| Crystal | Symmetry | Theory | Remark | Result |
|---|---|---|---|---|
| BaCoC | Pnma | DFT (r2SCAN) | - | Co–C nearest-neighbor distance 1.83 Å; Ba–C nearest-neighbor distance 2.89 Å |
| Rb2TlCu2Cl6 | P-1 | r2SCAN+rVV10 | - | spontaneous magnetization 0.037 T; spin polarization at the Fermi level -100 % |
| Rb2PrCl5 | Pnma | r2SCAN+rVV10 shifted to the HSE06 gap | 4f levels left out | photon energy at which the direct absorption coefficient reaches 1 μm⁻¹ 6.25 eV; theoretical absorption onset relative to the band gap 0.09 eV; photon energy at which the direct absorption coefficient reaches 10 μm⁻¹ 6.35 eV; direct contribution to the absorption coefficient at 589 nm 0.00 per μm; ideal solar cell efficiency for a 0.5 μm thick absorber with direct absorption only 0.0 % |
| Sr2AgAu2 | Immm, no. 71 | DFT (r2SCAN) | - | partial DOS of Sr 4d states at EF per eV and Sr atom 0.57; partial DOS of Ag 4d states at EF per eV and Ag atom 0.034; partial DOS of Au 5d states at EF per eV and Au atom 0.048 |
| Fr2BaZn3F12 | R-3m, no. 166 | DFT (r2SCAN) | - | main component Vzz of the EFG tensor at Fr -10.9 ×10²¹ V/m²; ηQ(Fr) 0.00; main component Vzz of the EFG tensor at Ba 8.37 ×10²¹ V/m²; ηQ(Ba) 0.00; modulus of the barium nuclear quadrupole coupling e²Qq/h 47.8 MHz; highest-frequency Ba NQR line 23.9 MHz |
| NaSrCrO4 | P21/m, no. 11 | r2SCAN+U | - | hole effective mass at 3° from the a axis 6.0 m0; mh* (∥ b) 7.4 m0; hole effective mass at 3° from the normal to the ab plane 18 m0 |
| Y3CuS2 | Immm, no. 71 | DFT (r2SCAN) | - | spontaneous magnetization 0.030 T; spin polarization at the Fermi level -16 % |
| PtBiAs | P213, no. 198 | DFT (r2SCAN) | - | N(EF) 0.12 per eV per atom |